formula & symmetry & system & method & remark & result \\
\hline
K2CN2 & C2/m & - & Boltzmann equation in r2SCAN & - & r2SCAN BTE coherent share of κ_lat at 300 K 12.35 %; lattice thermal conductivity anisotropy ratio κ_max/κ_min at 300 K (BTE, r2SCAN) 1.39; worst-direction phonon thermal conductivity kph at 300 K (Boltzmann transport, r2SCAN) 2.22 W/m·K; mean relative spectral width of the phonon modes at 300 K from Boltzmann transport theory at the r²SCAN level 7.51 %; average lattice thermal conductivity at 300 K from the Boltzmann transport equation with r2SCAN 2.53 W/m·K; r2SCAN orientationally averaged lattice thermal conductivity κ_lat for 20 nm grains at 300 K 1.83 W/m·K \\
MnNi2Te3 (10-1) surface & P21/m & - & r2SCAN+rVV10 & - & electron work function 4.79 eV \\
Zr6CN3 (11-20) surface & R3 & - & r2SCAN+rVV10 & - & surface energy 2.59 J m-2 \\
DyHCl2 & P63/mmc & - & r2SCAN+rVV10 & - & elastic shear modulus 21 GPa; E 51 GPa \\
Ga3ZrY & Cmcm & - & DFT-r2SCAN & - & highest zone-centre vibrational wavenumber excluding the longitudinal-optical (LO) shift 295 1/cm; lowest optical phonon frequency 62 1/cm; in-phase vibration frequency of Y and its periodic replicas 130.5 1/cm \\
ZrLa3O (211) surface & Pm-3m & - & DFT-PBEsol & - & surface energy 1.17 J m-2 \\
1T-MoS2 & - & - & r2SCAN+rVV10, from the Fermi surface & - & mean free-carrier plasma frequency ωpl 3.31 eV \\
SrIrGa4 & Pmma & - & DFT-r2SCAN & - & net magnetic moment μ 0.00 μB per atom \\
Ti5O2 (510) surface & C2/c & - & DFT-r2SCAN & - & electron work function 3.90 eV \\
ordered ZnSnAs1.5P0.5 & C2 & - & DFT-HSE06 & - & calculated bandgap energy 0.97 eV \\
Suzuki phase MnNa6Cl8 & - & - & DFT-r2SCAN & - & elastic shear modulus 15 GPa; E 37 GPa \\
MnNaK2O4 & Fddd & - & r2SCAN+U & the magnetic order is undecided & net magnetic moment μ 0.00 μB per atom \\
Pd3Te8 & R-3 & - & DFT-r2SCAN & - & net magnetic moment μ 0.00 μB per atom \\
NiAs-type MgTe & - & temperature: 300 & DFT-HSE06 & - & κL along the highest-κL direction (BTE, HSE06, 300 K) 3.28 W/m·K; average isotopically pure lattice thermal conductivity at 300 K (BTE, HSE06) 2.57 W/m·K; 4ph share of the total scattering rate of heat-carrying phonons at 300 K (HSE06 phonon BTE) 8.6 %; mean free path above which phonons carry half of the heat at 300 K (Boltzmann transport, HSE06) 11.9 nm; BTE-calculated a-axis lattice thermal conductivity κL at T = 300 K at the HSE06 level 2.17 W/m·K; b-axis lattice thermal conductivity at 300 K (HSE06, phonon BTE) 2.17 W/m·K \\
TiCrLaCaO6 & P21 & - & r2SCAN+U & - & calculated Eg^dir 1.82 eV \\
RbIn3S5 & P2/m & - & r2SCAN+rVV10 & - & K0 43 GPa \\
NiGeO3 & R-3 & - & r2SCAN+U & - & elastic shear modulus 106 GPa; E 273 GPa \\
Ni2TaTe2 & Pnma & - & r2SCAN, from the optical spectrum & - & free-carrier plasma frequency ωp 2.83 eV \\
G-phase Al16Co7Ti6 (210) surface & - & - & DFT-r2SCAN & - & surface energy 2.15 J m-2 \\
CdSnSe & Cmme & - & r2SCAN+rVV10 & - & photon-energy span of the hyperbolic band 0.00 eV; chroma 3; lightness L* 83; CIE a* -2; color coordinate b* -2; plasma energy (minimum over polarisation directions) 4.05 eV \\
SbTe3 & P4/mmm & - & r2SCAN+rVV10 & - & V/N 31.3 Å3/atom \\
Pd2KO3 & R-3m & - & DFT-HSE06 & - & calculated Eg^dir 2.10 eV \\
Rb3BS3 & P21/c & - & DFT-r2SCAN & - & ΔHf -1.22 eV/atom \\
Co2Er5Te2 & Cmcm & - & Meep, on r2SCAN+rVV10 & - & extinction ratio of the wire grid at 248 nm 29.2 dB; transmission of the wire grid at 248 nm 45 % \\
HgAg2GeSeS3 & Pc & - & DFT-HSE06 & - & calculated Eg^dir 1.41 eV \\
double perovskite Sr2AlTaO6 & Fm-3m & (110) surface & DFT-r2SCAN & - & surface energy 1.65 J m-2 \\
CdCu2SiTe2Se2 & C2 & temperature: 600, bands: hse06, carriers: electrons, doping: 19 & strained cells' stresses (r2SCAN) & - & longitudinal elastic constant supplied to AMSET 93 GPa \\
Ga2Ba3N4 & Pnna & - & DFT-r2SCAN & - & lattice contribution to the thermal conductivity at 300 K, maximized over direction (Boltzmann equation, r2SCAN functional) 3.10 W/m·K \\
Bi2S3O12 & C2/c & - & DFT-HSE06 & - & net magnetic moment μ 0.00 μB per atom \\
orthorhombic perovskite GaHoO3 & - & - & r2SCAN+rVV10 & 4f levels left out & calculated bandgap energy 4.87 eV \\
YMoB4 & Pbam & - & r2SCAN's bands fitted to HSE06's (with spin-orbit coupling) & - & input bandgap (HSE06+SOC) 0.54 eV \\
V3MoO6 & R3 & - & r2SCAN+U with independent particles and r2SCAN+U's gap, where absorption reaches 1 per μm & 0.41 eV above the gap & optical absorption edge taken at α = 1 μm⁻¹ 1.24 eV \\